With r2SCAN+rVV10, we obtain for Sc:HfO2 in the antipolar Pbca phase, 12.5 cation% Sc, with compensating V_O on 3.12% of O sites (film constrained in plane to the (001) net of the polar phase, biaxially strained by 0%, own lowest-energy orientation, alloy modeled by one Hf28Sc4O62 SQS) (remark: not checked against measurements) a shortest edge of the pseudocubic cell of 5.030 Å, a middle edge of the pseudocubic cell of 5.056 Å and a longest edge of the pseudocubic cell of 5.204 Å.
With r2SCAN+rVV10, we obtain for scandium and fluorine co-doped monoclinic Hf0.5Zr0.5O2 (P21/c) with cation-site and anion-site dopant fractions of 3.12% and 1.56% respectively (zero stress, one Zr16Hf15ScO63F special quasirandom structure (SQS)) (remark: not checked against measurements) a shortest edge of the pseudocubic cell of 5.113 Å, a middle edge of the pseudocubic cell of 5.204 Å and a longest edge of the pseudocubic cell of 5.279 Å.
With PBEsol, we obtain for Sc-V co-doped m-HfO2 (P21/c), 6.25 cat% Sc and 6.25 cat% V (zero stress, one Hf28Sc2V2O64 special quasirandom structure (SQS)) (remark: not checked against measurements) a shortest edge of the pseudocubic cell of 5.066 Å, a middle edge of the pseudocubic cell of 5.151 Å and a longest edge of the pseudocubic cell of 5.266 Å.
Calculations on tetragonal (P42/nmc) Hf0.5Zr0.5O2 with La on 6.25% of the cation sites and W on 3.12% of the cation sites (stress-free, one quasi-random Zr15Hf14La2WO64 cell) with LDA (remark: not checked against measurements) yield a shortest edge of the pseudocubic cell of 5.061 Å, a middle edge of the pseudocubic cell of 5.063 Å and a longest edge of the pseudocubic cell of 5.140 Å.
With HSE06, we obtain for Al/P co-doped tetragonal HfO2 (P42/nmc) with 3.12% Al and 3.12% P on the cation sites (zero stress, one Hf30AlPO64 special quasirandom structure (SQS)) (remark: not checked against measurements; the tetragonal cell is distorted, and is tetragonal only on average) a shortest edge of the pseudocubic cell of 5.053 Å, a middle edge of the pseudocubic cell of 5.054 Å and a longest edge of the pseudocubic cell of 5.190 Å.
With r²SCAN, we obtain for Pbcn-phase Hf0.5Zr0.5O2 with Ti substituting 12.5% of the cations (film constrained in plane to the (001) net of the polar phase, biaxially strained by -2%, own lowest-energy orientation, alloy modeled by one Hf14Zr14Ti4O64 SQS) (remark: not checked against measurements) a shortest edge of the pseudocubic cell of 4.909 Å, a middle edge of the pseudocubic cell of 5.161 Å and a longest edge of the pseudocubic cell of 5.693 Å.
Calculations on antipolar orthorhombic (Pbca) ZrO2 with N on 3.12% of the anion sites and Cl on 3.12% of the anion sites (Zr32O60N2Cl2 supercell, cell shape and volume relaxed to zero stress) with r²SCAN (remark: not checked against measurements) yield a shortest edge of the pseudocubic cell of 5.084 Å, a middle edge of the pseudocubic cell of 5.133 Å and a longest edge of the pseudocubic cell of 5.300 Å.
Calculations on tetragonal (P42/nmc) ZrO2 with Pr on 12.5% of the cation sites and compensating vacancies on 3.12% of the O sites (stress-free, one quasi-random Zr28Pr4O62 cell) with r²SCAN (remark: not checked against measurements) yield a shortest edge of the pseudocubic cell of 5.162 Å, a middle edge of the pseudocubic cell of 5.165 Å and a longest edge of the pseudocubic cell of 5.217 Å.
With PBEsol, we obtain for the polar o-phase of ZrO2 (Pca2₁) (on a (011) polar-phase template at 0% epitaxial strain, each phase in its own minimum-energy orientation) (remark: not checked against measurements) a shortest edge of the pseudocubic cell of 5.050 Å, a middle edge of the pseudocubic cell of 5.070 Å and a longest edge of the pseudocubic cell of 5.257 Å.
With PBEsol, we obtain for La:HfO2 in the antipolar Pbca phase, 6.25 cation% La, with compensating V_O on 1.56% of O sites (film constrained in plane to the (001) net of the polar phase, biaxially strained by +3%, own lowest-energy orientation, alloy modeled by one Hf30La2O63 SQS) (remark: not checked against measurements) a shortest edge of the pseudocubic cell of 4.908 Å, a middle edge of the pseudocubic cell of 5.195 Å and a longest edge of the pseudocubic cell of 5.417 Å.
With PBEsol, we obtain for Ca-Ta co-doped m-Hf0.5Zr0.5O2 (P21/c), 6.25 cat% Ca and 12.5 cat% Ta (zero stress, one Hf13Zr13Ta4Ca2O64 special quasirandom structure (SQS)) (remark: not checked against measurements) a shortest edge of the pseudocubic cell of 5.112 Å, a middle edge of the pseudocubic cell of 5.191 Å and a longest edge of the pseudocubic cell of 5.276 Å.
With PBEsol, we obtain for polar orthorhombic (Pca21) ZrO2 with Ca on 6.25% of the cation sites and compensating vacancies on 3.12% of the O sites (clamped to the polar phase's (111) plane at 0% biaxial strain, in its own lowest orientation, one quasi-random Zr30Ca2O62 cell) (remark: not checked against measurements; the best-oriented polar phase is strongly distorted) a shortest edge of the pseudocubic cell of 5.085 Å, a middle edge of the pseudocubic cell of 5.135 Å and a longest edge of the pseudocubic cell of 5.202 Å.
Calculations on HfO2 in the non-polar Pbcn orthorhombic phase with Mg at 3.12% of the cation sites and O vacancies at 1.56% (charge-compensating) plus 1.56% (uncompensated) of the O sites (zero stress, one Hf31MgO62 special quasirandom structure (SQS)) with r2SCAN+rVV10 (remark: not checked against measurements) yield a shortest edge of the pseudocubic cell of 4.910 Å, a middle edge of the pseudocubic cell of 5.192 Å and a longest edge of the pseudocubic cell of 5.680 Å.
Calculations on polar orthorhombic (Pca21) HfO2 with Er on 6.25% of the cation sites and compensating vacancies on 1.56% of the O sites (clamped to the polar phase's (001) plane at -2% biaxial strain, in its own lowest orientation, one quasi-random Hf30Er2O63 cell) with LDA (remark: not checked against measurements) yield a shortest edge of the pseudocubic cell of 4.891 Å, a middle edge of the pseudocubic cell of 5.089 Å and a longest edge of the pseudocubic cell of 5.215 Å.
Calculations on Ge-Ce co-doped m-ZrO2 (P21/c), 3.12 cat% Ge and 3.12 cat% Ce (zero stress, one Zr30GeCeO64 special quasirandom structure (SQS)) with LDA (remark: not checked against measurements) yield a shortest edge of the pseudocubic cell of 5.095 Å, a middle edge of the pseudocubic cell of 5.162 Å and a longest edge of the pseudocubic cell of 5.273 Å.
With PBEsol, we obtain for tetragonal (P42/nmc) Hf0.5Zr0.5O2 with Tm on 12.5% of the cation sites and compensating vacancies on 3.12% of the O sites (stress-free, one quasi-random Hf14Zr14Tm4O62 cell) (remark: not checked against measurements) a shortest edge of the pseudocubic cell of 5.095 Å, a middle edge of the pseudocubic cell of 5.098 Å and a longest edge of the pseudocubic cell of 5.124 Å.
Calculations on Ba:Hf0.25Zr0.75O2 in the antipolar Pbca phase, 6.25 cation% Ba, with compensating V_O on 3.12% of O sites (zero stress, one Zr23Hf7Ba2O62 special quasirandom structure (SQS)) with LDA (remark: not checked against measurements) yield a shortest edge of the pseudocubic cell of 4.971 Å, a middle edge of the pseudocubic cell of 5.084 Å and a longest edge of the pseudocubic cell of 5.245 Å.
Calculations on the P21/c monoclinic phase of ZrO2 with Eu dopants at 12.5% of cation sites and charge-neutralizing O vacancies at 3.12% of sites (zero stress, one Zr28Eu4O62 special quasirandom structure (SQS)) with PBEsol (remark: not checked against measurements) yield a shortest edge of the pseudocubic cell of 5.183 Å, a middle edge of the pseudocubic cell of 5.238 Å and a longest edge of the pseudocubic cell of 5.332 Å.
Calculations on La:ZrO2 in the antipolar Pbca phase, 6.25 cation% La, with compensating V_O on 1.56% of O sites (film constrained in plane to the (111) net of the polar phase, biaxially strained by +1%, own lowest-energy orientation, alloy modeled by one Zr30La2O63 SQS) with LDA (remark: not checked against measurements) yield a shortest edge of the pseudocubic cell of 5.040 Å, a middle edge of the pseudocubic cell of 5.088 Å and a longest edge of the pseudocubic cell of 5.254 Å.
Calculations on Ga-doped polar orthorhombic ZrO2 (Pca2₁) with Ga on 12.5% of cation sites and charge-compensating vacancies on 3.12% of O sites (film constrained in plane to the (111) net of the polar phase, biaxially strained by +2%, own lowest-energy orientation, alloy modeled by one Zr28Ga4O62 SQS) with PBEsol (remark: not checked against measurements; the best-oriented polar phase is strongly distorted) yield a shortest edge of the pseudocubic cell of 5.056 Å, a middle edge of the pseudocubic cell of 5.119 Å and a longest edge of the pseudocubic cell of 5.279 Å.
Calculations on the tetragonal P42/nmc phase of HfO2 with Mg on 3.12% of the cation sublattice, 1.56% of O sites vacant for charge compensation and a further 3.12% vacant without compensation (zero stress, one Hf31MgO61 special quasirandom structure (SQS)) with LDA (remark: not checked against measurements; the tetragonal cell is distorted, and is tetragonal only on average; the atoms moved further after the cell was relaxed, which leaves some stress) yield a shortest edge of the pseudocubic cell of 5.003 Å, a middle edge of the pseudocubic cell of 5.004 Å and a longest edge of the pseudocubic cell of 5.090 Å.
With LDA, we obtain for Sc-W co-doped m-ZrO2 (P21/c), 6.25 cat% Sc and 3.12 cat% W (zero stress, one Zr29Sc2WO64 special quasirandom structure (SQS)) (remark: not checked against measurements) a shortest edge of the pseudocubic cell of 5.074 Å, a middle edge of the pseudocubic cell of 5.169 Å and a longest edge of the pseudocubic cell of 5.230 Å.
Calculations on Ba-Nb co-doped m-Hf0.5Zr0.5O2 (P21/c), 6.25 cat% Ba and 12.5 cat% Nb (zero stress, one Hf13Zr13Nb4Ba2O64 special quasirandom structure (SQS)) with r²SCAN (remark: not checked against measurements; the monoclinic phase is strongly distorted) yield a shortest edge of the pseudocubic cell of 5.165 Å, a middle edge of the pseudocubic cell of 5.208 Å and a longest edge of the pseudocubic cell of 5.442 Å.
Calculations on Y-P co-doped m-Hf0.5Zr0.5O2 (P21/c), 3.12 cat% Y and 3.12 cat% P (zero stress, one Hf15Zr15YPO64 special quasirandom structure (SQS)) with PBEsol (remark: not checked against measurements) yield a shortest edge of the pseudocubic cell of 5.138 Å, a middle edge of the pseudocubic cell of 5.171 Å and a longest edge of the pseudocubic cell of 5.312 Å.
With r2SCAN+rVV10, we obtain for Gd-doped polar orthorhombic Hf0.5Zr0.5O2 (Pca2₁) with Gd on 12.5% of cation sites and charge-compensating vacancies on 3.12% of O sites (film constrained in plane to the (001) net of the polar phase, biaxially strained by +2%, own lowest-energy orientation, alloy modeled by one Hf14Zr14Gd4O62 SQS) (remark: not checked against measurements) a shortest edge of the pseudocubic cell of 5.030 Å, a middle edge of the pseudocubic cell of 5.189 Å and a longest edge of the pseudocubic cell of 5.373 Å.
With LDA, we obtain for La/V co-doped tetragonal HfO2 (P42/nmc) with 6.25% La and 6.25% V on the cation sites (zero stress, one Hf28La2V2O64 special quasirandom structure (SQS)) (remark: not checked against measurements; the tetragonal cell is distorted, and is tetragonal only on average) a shortest edge of the pseudocubic cell of 5.040 Å, a middle edge of the pseudocubic cell of 5.070 Å and a longest edge of the pseudocubic cell of 5.125 Å.
With PBEsol, we obtain for antipolar orthorhombic (Pbca) ZrO2 with Sc on 12.5% of the cation sites and W on 6.25% of the cation sites (stress-free, one quasi-random Zr26Sc4W2O64 cell) (remark: not checked against measurements) a shortest edge of the pseudocubic cell of 5.003 Å, a middle edge of the pseudocubic cell of 5.056 Å and a longest edge of the pseudocubic cell of 5.228 Å.
With r²SCAN, we obtain for Y/V-codoped ZrO2 in the antipolar Pbca phase, 6.25 cation% Y and 6.25 cation% V (zero stress, one Zr28Y2V2O64 special quasirandom structure (SQS)) (remark: not checked against measurements) a shortest edge of the pseudocubic cell of 5.041 Å, a middle edge of the pseudocubic cell of 5.099 Å and a longest edge of the pseudocubic cell of 5.261 Å.
Calculations on Mg:Hf0.75Zr0.25O2 in the non-polar Pbcn phase, with Mg on 6.25% of cation sites and compensating V_O on 3.12% of O sites (zero stress, one Hf23Zr7Mg2O62 special quasirandom structure (SQS)) with r2SCAN+rVV10 (remark: not checked against measurements) yield a shortest edge of the pseudocubic cell of 4.941 Å, a middle edge of the pseudocubic cell of 5.198 Å and a longest edge of the pseudocubic cell of 5.645 Å.
With PBEsol, we obtain for non-polar orthorhombic (Pbcn) HfO2 with Al on 6.25% of the cation sites and Ta on 6.25% of the cation sites (clamped to the polar phase's (001) plane at 0% biaxial strain, in its own lowest orientation, one quasi-random Hf28Al2Ta2O64 cell) (remark: not checked against measurements) a shortest edge of the pseudocubic cell of 4.981 Å, a middle edge of the pseudocubic cell of 5.230 Å and a longest edge of the pseudocubic cell of 5.572 Å.
Calculations on Ca:Hf0.5Zr0.5O2 in the antipolar Pbca phase, 6.25 cation% Ca, with compensating V_O on 3.12% of O sites (film constrained in plane to the (001) net of the polar phase, biaxially strained by +2%, own lowest-energy orientation, alloy modeled by one Hf15Zr15Ca2O62 SQS) with PBEsol (remark: not checked against measurements) yield a shortest edge of the pseudocubic cell of 4.943 Å, a middle edge of the pseudocubic cell of 5.140 Å and a longest edge of the pseudocubic cell of 5.354 Å.
Calculations on antipolar Hf0.5Zr0.5O2, orthorhombic, SG 61 (Pbca) (film constrained in plane to the (101) net of the polar phase, biaxially strained by +3%, own lowest-energy orientation, alloy modeled by one Hf16Zr16O64 SQS) with LDA (remark: not checked against measurements) yield a shortest edge of the pseudocubic cell of 5.060 Å, a middle edge of the pseudocubic cell of 5.101 Å and a longest edge of the pseudocubic cell of 5.147 Å.